Calculated properties

PBE gives monoclinic ScYSi2O7 (#5) (remark: doubtful) a hole effective mass m_h* harmonically averaged over directions of 2.498 mₑ.